Computed values

## Ti4Co7Ge6 in Im-3m, No. 229
MACE-MPA-0 (machine-learned potential) results
atomic volume: 13 Å³/atom